Q: What does DFT-PBE give for CoMnNi5Pt [Pmmm, no. 47]?
A: The formation energy is -0.07 eV/atom.

Q: What does DFT-PBEsol give for Se2Sr [I4/mcm, no. 140]?
A: The calculated band gap is 0.44 eV.

Q: What does DFT (LDA) give for AlCu2O4Sc [C2/m, no. 12] (remark: doubtful)?
A: The hole mass (harmonic mean over directions) is 1.053 m_e.

Q: What does DFT-PBE give for Mo3N4Ti [P2/m, no. 10]?
A: The formation energy is -0.73 eV/atom.

Q: What does PET-OMAD-S (machine-learned potential) give for Y2Sc3N5 [R-3m] (-3% uniaxial strain along [0001])?
A: The volume is 12.2 Å³/atom.

Task: estimate the PET-OMat-S+D3(BJ) (machine-learned potential) result for ordered MoSSe0.25Te0.75 [Pm, no. 6].
Answer: volume 20.7 Å³/atom

Q: What does EAM (force field) give for AuPd [R-3m, no. 166] (+0.75% biaxial strain in the (0001) plane)?
A: The volume is 15.9 Å³/atom.

Q: What does PET-OMAD-S (machine-learned potential) give for GeHfN2 [P4/mmm, no. 123]?
A: The elastic constant C44 is 57.38 GPa, the Poisson's ratio (Hill average) is 0.303, the longitudinal speed of sound in a polycrystal is 5.833 km/s, the transverse speed of sound in a polycrystal is 3.103 km/s and the elastic Debye temperature is 457.9 K.

Q: What does DFT-PBE give for Tl3AsSe2S [Cm] (-0.8% uniaxial strain along [001]) (remark: without LO-TO splitting)?
A: The highest zone-center phonon is 327 cm-1.

Q: What does DFT-PBE give for Hf3NbO8 [Amm2, no. 38] (-3% uniaxial strain along [010])?
A: The calculated band gap is 0.00 eV.

Task: estimate the SevenNet-l3i5 (machine-learned potential) result for Ba2NbO6Ti [P4/mmm, no. 123].
Answer: lowest optical phonon at the zone centre (negative if imaginary) -85.53 cm⁻¹

Q: What does DFT-PBE give for InGaS3 [R-3]?
A: The elastic constant C33 is 122.1 GPa, the elastic constant C44 is 18.00 GPa, the Poisson's ratio (Hill average) is 0.352, the longitudinal speed of sound in a polycrystal is 4.929 km/s, the transverse speed of sound in a polycrystal is 2.354 km/s and the elastic Debye temperature is 286.7 K.

Task: estimate the PET-OMat-S (machine-learned potential) result for AuScTe2 [R3m].
Answer: lowest optical phonon at the zone centre (negative if imaginary) 19.23 cm⁻¹

Q: What does DFT (r2SCAN) give for LuScSi2O7 [C2]?
A: The electron effective mass is 2.22 m_e.

Task: estimate the DFT-PBE result for ordered Ge0.25Si0.75O2 [Cmmm, no. 65] (-2.25% uniaxial strain along [010], other dimensions held).
Answer: electron effective mass 0.42 m_e

Q: What does HSE06+D3(BJ) give for LuO3Sc [R-3c, no. 167]?
A: The calculated smallest direct gap is 4.751 eV.

Q: What does r²SCAN+rVV10 give for AlBSb2 [P3m1]?
A: The volume is 23.5 Å³/atom.

Task: estimate the GW (G₀W₀@PBEsol) result for YScInN3 [I4mm].
Answer: calculated smallest direct gap 1.495 eV

Q: What does optB88-vdW give for a sheet of PtS2Se2Sn (+2.4% biaxial strain in its plane)?
A: The ionization potential is 5.92 eV.

Q: What does DFT-PBEsol give for FeHS2 [Cmcm, no. 63] (remark: doubtful)?
A: The lattice constant a is 3.330 Å, the lattice constant b is 14.64 Å, the lattice constant c is 4.354 Å, the density is 3.785 g/cm³ and the mean distance to the nearest neighbour is 1.915 Å.

Q: What does DFT (LDA) give for Co3NiSi4 [R3, no. 146] (remark: doubtful: it includes the strain energy of another functional's geometry)?
A: The formation energy is -0.74 eV/atom.

Q: What does DFT (LDA) give for AuNi5Sn2 [Amm2, no. 38] (at 5 GPa)?
A: The density of states within about 0.2 eV of the Fermi level is 0.563 states/eV per atom.

Q: What does DFT-PBE give for wurtzite indium antimonide [P6_3mc, no. 186]?
A: The lowest optical phonon at the zone centre (negative if imaginary) is 24.49 cm⁻¹.

Q: What does MACE-MPA-0 (machine-learned potential) give for ordered NbGa0.75Al0.25 [Pmmm, no. 47]?
A: The formation energy is -0.27 eV/atom.